Simulation summary

| Formula | Symmetry | System | Functional | Remark | Result | lab value |
|---|---|---|---|---|---|---|
| Hf4CN3 | R-3m, No. 166 | - | r2SCAN | - | volume 11.8 Å³/atom | - |
| ZrNi15Sb4 | P4/mmm | - | r2SCAN | - | volume 12.6 Å³/atom | - |
| β-Li2BeSiO4 | - | - | GW (G₀W₀@r2SCAN) | - | calculated band gap 9.83 eV | - |
| Cu2BeGeSe4 | I-4, No. 82 | - | HSE06+D3 | - | calculated band gap 1.60 eV | - |
| ZnAlAsS | Pmn21, No. 31 | - | the study of doping limits (r2SCAN+rVV10, against HSE06's band edges) | - | p-type doping limit above the valence-band top 0.30 eV; n-type doping limit below the conduction-band bottom 0.94 eV | - |
| Ga2Al4O9 | C2/m, No. 12 | neutral oxygen monovacancy (V_O) | HSE06 | - | change of the net moment by a vacancy 0.00 μB | - |
| Li5TaO5 | C2/m, No. 12 | - | r2SCAN | - | net moment 0.00 μB/atom | - |
| Ca5MgO6 | C2/m, No. 12 | - | r2SCAN | - | energy of formation -3.12 eV/atom | - |
| In4SbTe3 | I4/mmm, No. 139 | - | r2SCAN | - | net moment 0.00 μB/atom | - |
| MgAl2GeN4 | I-42m, No. 121 | - | r2SCAN | - | net moment 0.00 μB/atom | - |
| SrGa2O4 | P21/c | - | DD-RSH-CAM with spin-orbit coupling | - | calculated band gap 6.93 eV | SrGa2O4 (phase not stated): optical gap 4.7 eV (optical absorption) |
| AgAu2InSb2 | Cmcm, No. 63 | - | r2SCAN+rVV10 | - | net moment 0.00 μB/atom | - |
| Ba2ZnN2 | I4/mmm, No. 139 | neutral zinc monovacancy (V_Zn) | r2SCAN | - | change of the net moment by a vacancy 2.05 μB | - |
| 3R delafossite YCuO2 | - | - | r2SCAN | - | bulk modulus 128 GPa | - |
| ZnInPSe | R3m | (01-15) surface | r2SCAN+rVV10 | may be polar | surface energy 0.92 J/m2 | - |
| SrRh4As12 (301) surface | Im-3, No. 204 | - | r2SCAN | - | surface energy 0.88 J/m2 | - |
| La4Ni3Au | Pmm2 | - | r2SCAN | - | energy of formation -0.40 eV/atom | - |
| Y4Sn2C | I4/mmm, No. 139 | - | r2SCAN | - | density 5.49 g/cm³; energy above competing phases -14 meV/atom; cohesive energy 5.21 eV/atom; states at Fermi level 0.06 per eV per atom | - |
| Ag2CuPSe4 | I-4 | - | r2SCAN | - | electronic permittivity by r2SCAN 10.17 | - |
| Ba3In4Bi4 | Immm, No. 71 | - | r2SCANh | - | density 7.20 g/cm³; energy above competing phases 61 meV/atom | - |
| Sc2PdAl8 (113) surface | P4/mmm, No. 123 | - | LDA | - | work function 4.57 eV | - |
| LiNbO2 | P63/mmc | - | r2SCAN with spin-orbit coupling | - | share of Rashba's pattern in the conduction edge's spins in r2SCAN 0.00 %; valley splitting of the valence edge in r2SCAN 0.000 meV | - |
| GeSbTe2Se | Cmc21, No. 36 | neutral germanium monovacancy (V_Ge) | r2SCAN+rVV10 | - | change of the net moment by a vacancy 0.00 μB | - |
| CsCOF3 | P21/c, No. 14 | - | DD-RSH-CAM with spin-orbit coupling | - | calculated band gap 11.99 eV | - |
| ordered Ga0.5Al0.5P | P-4m2, No. 115 | - | r2SCAN | - | binding energy of a hydrogen-like donor 72.7 meV; orbital radius of a hydrogen-like donor 9.4 Å; static permittivity that screens a point charge 10.5 | - |
| Ga2Al2GeO8 | C2/m, No. 12 | - | r2SCAN | - | shear modulus 98 GPa; Young's modulus 249 GPa | - |
| BaAg2GeS4 | I-42m, No. 121 | - | HSE06+D3 | - | net moment 0.00 μB/atom | - |
| Ti2NbC (001) surface | C2/m, No. 12 | - | RPBE | - | adsorption energy of N by RPBE -2.43 eV | - |
| NdIrSi3 | I4mm | (101) surface | r2SCAN | - | surface energy 1.43 J/m2 | - |
| Rb2(SH)I | P21/m | - | evGW0 | - | calculated band gap 6.36 eV | - |
| FePd6Au (112) surface | P4/mmm, No. 123 | - | r2SCAN | - | adsorption energy of whole H2S in r2SCAN -0.76 eV | - |
| Nd2Pt2O7 | Fd-3m | - | HSE06 | without spin-orbit coupling | least vertical distance from the electrons' band to the next, near its edge, in HSE06, up to 5 eV 0.00 eV | - |